DFT results

DFT (PBEsol) gives Mg2Cd2S3Te [R3m] a frequency of the lowest Γ-point optical mode (negative values denote imaginary frequencies) of 30.56 cm⁻¹.
DFT (PBEsol) gives MgPd₅ [Cmmm, orthorhombic] a frequency of the lowest Γ-point optical mode (negative values denote imaginary frequencies) of 125.5 cm⁻¹.
DFT (PBEsol) predicts that Ag₄KCsRb₂S₄ [C2/m, monoclinic] (under biaxial strain of +2% in the (100) plane, other dimensions fixed) has a frequency of the lowest Γ-point optical mode (negative values denote imaginary frequencies) of 43.71 cm⁻¹.
DFT (r2SCAN) gives InScY₂N₄ [P4/mmm, tetragonal] (-1.5% equibiaxial strain in (001)) a frequency of the lowest Γ-point optical mode (negative values denote imaginary frequencies) of -187.7 cm⁻¹.
DFT (PBEsol) gives Pd2AgCu3 [P4/mmm] a frequency of the lowest Γ-point optical mode (negative values denote imaginary frequencies) of 106.4 cm⁻¹.
PET-OMat-S (machine-learned potential) predicts that Cd3Sc3P3SeS2 [Cm] has a frequency of the lowest Γ-point optical mode (negative values denote imaginary frequencies) of 40.05 cm⁻¹.
rVV10 predicts that ZrHf₄S₉Te [P3m1, trigonal] (ε_[112̄0] = +1.5%, uniaxial) has a frequency of the lowest Γ-point optical mode (negative values denote imaginary frequencies) of 12.56 cm⁻¹.
rVV10 predicts that GeSb2Te4 [R3m] (-1% biaxial strain in the (0001) plane) has a frequency of the lowest Γ-point optical mode (negative values denote imaginary frequencies) of 32.08 cm⁻¹.
DFT (r2SCAN) predicts that V₂Ba₂Se₂OF₂ [I4/mmm, tetragonal] (ε_[100] = +0.75%, uniaxial) (remark: not the ground state) has a frequency of the lowest Γ-point optical mode (negative values denote imaginary frequencies) of 71.60 cm⁻¹.
MACE-MPA-0 (machine-learned potential) gives Sn₂CdZnP₃As [P1, triclinic] a frequency of the lowest Γ-point optical mode (negative values denote imaginary frequencies) of 58.95 cm⁻¹.
DFT (PBEsol) predicts that HgBa₂Ge [Fm3̄m, cubic] (in the Sr₂HgGe lattice) has a frequency of the lowest Γ-point optical mode (negative values denote imaginary frequencies) of 71.33 cm⁻¹.
PET-OMat-S (machine-learned potential) predicts that HfTiRh6 [P4/mmm] has a frequency of the lowest Γ-point optical mode (negative values denote imaginary frequencies) of 113.3 cm⁻¹.
DFT (r2SCAN) predicts that Au2AgZn [P4/mmm] (at 16 GPa) has a frequency of the lowest Γ-point optical mode (negative values denote imaginary frequencies) of 78.03 cm⁻¹.
DFT (PBEsol) predicts that MoWC₂ [Pmm2, orthorhombic] has a frequency of the lowest Γ-point optical mode (negative values denote imaginary frequencies) of 197.5 cm⁻¹.
DFT (r2SCAN) gives B8 magnesium telluride ([11̄00], [112̄0] shear strain component = +4.5%) a frequency of the lowest Γ-point optical mode (negative values denote imaginary frequencies) of 91.65 cm⁻¹, a mean electronic dielectric constant ε_∞ of 7.594 and a static refractive index n(0) averaged over directions of 2.756.
hybrid DFT (HSE06) gives CrYF₆ [R3̄, rhombohedral] (-3% equibiaxial strain in (0001)) a frequency of the lowest Γ-point optical mode (negative values denote imaginary frequencies) of 61.87 cm⁻¹.
DFT (r2SCAN) gives AlPt₃ [Pm3̄m, cubic] (under biaxial strain of +1.6% in the (110) plane, other dimensions fixed) a frequency of the lowest Γ-point optical mode (negative values denote imaginary frequencies) of 83.86 cm⁻¹.
hybrid DFT (HSE06) gives delafossite copper gallium oxide (+0.5% equibiaxial strain in (101̄0)) a frequency of the lowest Γ-point optical mode (negative values denote imaginary frequencies) of 129.4 cm⁻¹.
DFT (PBEsol) gives MgCa₄Te₅ [Immm, orthorhombic] (+2% equibiaxial strain in (001)) a frequency of the lowest Γ-point optical mode (negative values denote imaginary frequencies) of -46.58 cm⁻¹, a mean electronic dielectric constant ε_∞ of 7.170 and a static refractive index n(0) averaged over directions of 2.678.
PET-OMat-S (machine-learned potential) gives CoCu₈ [I4/mmm, tetragonal] (in the Cu₈Al lattice) a frequency of the lowest Γ-point optical mode (negative values denote imaginary frequencies) of 136.8 cm⁻¹.
DFT (r2SCAN) gives SnIn₂ZnN₄ [I4̄2m, tetragonal] a frequency of the lowest Γ-point optical mode (negative values denote imaginary frequencies) of 129.8 cm⁻¹.
DFT (r2SCAN) predicts that IrNaK₂H₆ [Fm3̄m, cubic] (+1.6% equibiaxial strain in (110)) has a frequency of the lowest Γ-point optical mode (negative values denote imaginary frequencies) of 115.3 cm⁻¹, a mean electronic dielectric constant ε_∞ of 3.203 and a static refractive index n(0) averaged over directions of 1.790.
PET-OMAD-S (machine-learned potential) predicts that CdCu₂Zr [Fm3̄m, cubic] has a frequency of the lowest Γ-point optical mode (negative values denote imaginary frequencies) of 132.1 cm⁻¹.
HSE06+D3 predicts that Bi₂MgTe₄ [R3̄m, rhombohedral] has a frequency of the lowest Γ-point optical mode (negative values denote imaginary frequencies) of 28.38 cm⁻¹.